DFT results

BeCdHgSe3 (Cm)
functional: HSE06
theoretical smallest direct gap: 1.475 eV

infinite-layer CuSrO2, -3.6% biaxial strain parallel to (100)
functional: WC
density of states within about 0.2 eV of the Fermi level: 0.184 states/eV per atom
mean Fermi velocity: 6.533 10⁵ m/s

V2Mg3Se8 (R-3m, no. 166)
functional: GGA-PBEsol
energy of formation: -0.56 eV per atom

Zr4Si2CN (P-3m1, no. 164)
functional: GGA-PBEsol
remark: without LO-TO splitting
top optical phonon: 576 cm⁻¹

C6H7N3OS (P21/c), at 2 GPa
functional: HSE06+D3
lattice constant a: 10.76 Å
lattice constant b: 5.341 Å
lattice constant c: 11.78 Å
density: 1.672 g/cm³
mean distance to the nearest neighbour: 1.144 Å
shortest distance from O to its first shell of neighbours: 1.251 Å

Ca2PtPdPb4 (Amm2)
functional: PET-MAD-S 1.6 (machine-learned potential)
remark: doubtful: it relaxed to a cell whose proportions differ from the given one's by over 8%
energy of formation: -0.57 eV per atom

MnTlNaH6 (F-43m, no. 216)
functional: WC
remark: not the ground state
net moment: 0.33 μB per atom

MnPt4Fe5 (P4/mmm, no. 123)
functional: HSE06
theoretical band gap: 0.00 eV

MoTa4Si3 (I4/mcm, no. 140)
functional: r²SCAN
volume: 15.5 Å³ per atom

Ge4S3Te (C2/c, no. 15)
functional: PET-OMat-S (machine-learned potential)
remark: doubtful: it relaxed to a cell whose proportions differ from the given one's by over 8%
volume: 23.9 Å³ per atom

Sc5HfN5 (C2/m), at 9 GPa
functional: MACE-MPA-0 (machine-learned potential)
volume: 12.0 Å³ per atom

CdCa2O3 (Immm, no. 71)
functional: r²SCAN
theoretical band gap: 2.66 eV

delafossite ScCuO2 (R-3m), +4.5% biaxial strain in the (11-20) plane
functional: r²SCAN
remark: doubtful
hole mass (harmonic mean over directions): 1.095 m_e

NiCo2Zr2 (Immm, no. 71), -0.8% biaxial strain parallel to (001)
functional: r²SCAN
lattice constant a: 3.923 Å
lattice constant b: 4.992 Å
lattice constant c: 7.559 Å
density: 8.054 g/cm³
mean distance to the nearest neighbour: 2.426 Å
shortest distance from Co to its first shell of neighbours: 2.274 Å

Al4Mg4CaSrN8 (P1, no. 1), (001) plane strained biaxially by +2.25%, remaining dimensions unchanged
functional: r2SCANh
theoretical band gap: 3.39 eV

Ga2Co5Fe (I4/mmm, no. 139), +2% strain applied along the [100] axis
functional: r²SCAN
net moment: 1.34 μB per atom

Na2CaGe (Fm-3m)
functional: PET-OMAD-S (machine-learned potential)
energy of formation: -0.10 eV per atom

3R-MoS2 (R3m), +2.25% shear strain between [11-20] and [0001]
functional: HSE06+D3
remark: doubtful
mean electron mass: 0.60 electron masses
measured: MoS2 (P63/mmc): electron mass 0.85 m_e (approximate, electron-doped surface layer, density of order 1e13 cm-2, ARPES)

Sn3Np (P4/mmm, no. 123), (100) plane strained biaxially by +1.5%, remaining dimensions unchanged
functional: r²SCAN
density of states within about 0.4 eV of the Fermi level: 0.693 states/eV per atom
largest spin moment on one atom: 3.939 μB
measured: unstrained Sn3Np (AuCu3 type, Pm-3m): ordered moment 0.3 μB (for Np, Mössbauer resonance)

SnZr2S4Te2 (Cm, no. 8)
functional: rVV10
energy of formation: -0.98 eV per atom

AgBGeSe4 (I-4, no. 82)
functional: SCAN
onset of strong absorption (10 per μm): 2.016 eV
reflectance at 589 nm: 35.82 %
refractive index at 589 nm: 3.840
extinction coefficient at 589 nm: 0.711
refractive index at 193 nm: 1.902
extinction coefficient at 193 nm: 1.906

ZnHg5Se3Te3 (P3m1, no. 156)
functional: PET-MAD-S 1.6 (machine-learned potential)
elastic constant C44: 11.01 GPa
Poisson's ratio (Hill average): 0.358
longitudinal speed of sound in a polycrystal: 2.870 km/s
transverse speed of sound in a polycrystal: 1.351 km/s
elastic Debye temperature: 143.5 K

Ba2BiTaO6 (Pmm2), -1% uniaxial strain along [010]
functional: GGA-PBEsol
longest distance from Bi to its first shell of neighbours: 2.396 Å
mean transverse strain: 0.456 %

tungsten trisulfide (Pbcn, no. 60)
functional: rev-vdW-DF2
volume: 24.2 Å³ per atom